Simulation summary

SiO₂(101) surface (α-cristobalite) bearing 4.9 OH/nm² as single silanols, reaction O-VO(OiPr)2* + H2O → O-VO(OH)(OiPr)* + iPrOH (co-reactant's ligand exchange; following O-H* + VO(OiPr)3 → O-VO(OiPr)2* + iPrOH; the grafted V is bonded to one O of the surface), in-plane supercell area 1.63 nm² by transition-state theory on ωB97M-V//r2SCAN+rVV10 (remark: r2SCAN+rVV10 missed its lab check on barriers; the products lie above the transition state; the reference surface relaxed to a lower form) => base-10 logarithm of the per-site rate (s⁻¹, per free site) of barrier crossing from the gas at 1 Torr and 100 °C -0.6, base-10 logarithm of the per-site rate (s⁻¹, per free site) of barrier crossing from the gas at 1 Torr and 200 °C -0.3, base-10 logarithm of the per-site rate (s⁻¹, per free site) of barrier crossing from the gas at 1 Torr and 300 °C -0.2, base-10 logarithm of the per-site rate (s⁻¹, per free site) of barrier crossing from the gas at 1 Torr and 400 °C 0.0, log10(k/s⁻¹) from the adsorbed state at 100 °C 2.1, log10(k/s⁻¹) from the adsorbed state at 200 °C 4.1
polar o-HfO₂ with 6.25% of the cations replaced by Lu and 1.56% of the O sites left vacant as compensation, film constrained in plane to the (001) net of the polar phase, biaxially strained by 0%, own lowest-energy orientation, alloy modeled by one Hf₃₀Lu₂O₆₃ SQS by r2SCAN+rVV10 => ECN(Lu) 6.3, mean bond distance of Lu to its bonded neighbours 2.214 Å, ECN(Hf) 6.7, mean bond distance of Hf to its bonded neighbours 2.129 Å, ECN(O) 3.4, mean bond distance of O to its bonded neighbours 2.132 Å
InP in F4̄3m, Te_P substitutional defect at a 90° Shockley partial with In core, Burgers vector 1/6⟨112⟩, line along ⟨110⟩, glide plane (111), core structure: glide set, with the double-period reconstruction, one defect per 16.7 Å of line by HSE06 on r2SCAN geometries (remark: the same calculation in r2SCAN missed its lab check in Si; includes the potential of a charged line, which depends on the cell) => E_b to the dislocation (E_b > 0 attractive), E_F − E_VBM = 0.82 eV 0.56 eV, E_b to the dislocation (E_b > 0 attractive), E_F − E_VBM = 1.35 eV 0.56 eV
CSi in F4̄3m, compressed along the [110] axis, cell otherwise free to relax by r2SCAN meta-GGA => energy increase ΔE over the unstrained state at 0.8% compressive strain 1.0 meV per atom, energy increase ΔE over the unstrained state at 2% compressive strain 6.6 meV per atom, energy increase ΔE over the unstrained state at 4% compressive strain 27.5 meV per atom, energy increase ΔE over the unstrained state at 6% compressive strain 64.4 meV per atom, energy increase ΔE over the unstrained state at 8% compressive strain 119.1 meV per atom, energy increase ΔE over the unstrained state at 10% compressive strain 193.8 meV per atom